Calculated properties

HSE06 predicts that half-Heusler ErNiBi in F-43m has a volume of 21.7 Å³/atom. r²SCAN+rVV10 gives CsSn6Te8 in P-3 a volume of 35.1 Å³/atom. HSE06 gives orthorhombic BaAu2GeSe4 in I222 a volume of 28.8 Å³/atom. rev-vdW-DF2 gives monoclinic Ga2Te5 in C2/m a volume of 31.8 Å³/atom. HSE06 gives YV3O9 in P21/m a volume of 12.6 Å³/atom. r²SCAN predicts that tetragonal VCo4Be3 in P4/mmm has a volume of 9.2 Å³/atom. r²SCAN gives Mg3Ir2In2 in R-3m a volume of 18.7 Å³/atom. PBEsol predicts that orthorhombic CoTi2O5 in Cmcm has a volume of 11.2 Å³/atom. r²SCAN gives rhombohedral BaCd(CO3)2 in R-3 a volume of 13.9 Å³/atom. r²SCAN+rVV10 gives Y2O2Se in I4/mmm a volume of 17.4 Å³/atom. r²SCAN predicts that Lu2CdO4 in Pnma has a volume of 13.0 Å³/atom. r²SCAN+rVV10 predicts that orthorhombic MgCd2S3 in Imm2 has a volume of 24.1 Å³/atom.